First-principles data

crystal; space group; theory; result
cubic Tl₂B₁₂H₁₂; No. 202; r2SCAN meta-GGA; "elastic stiffness constant C11 22.9 GPa; elastic stiffness constant C12 11.4 GPa; elastic stiffness constant C44 4.1 GPa"
triclinic C₄H₁₈Cl₆Hg₃N₂O₂S₂; No. 2; r²SCAN+rVV10; "elastic stiffness constant C24 -5.0 GPa; elastic stiffness constant C25 -1.0 GPa; elastic stiffness constant C26 -2.3 GPa; elastic stiffness constant C34 -1.8 GPa; elastic stiffness constant C35 6.7 GPa; elastic stiffness constant C36 -2.9 GPa"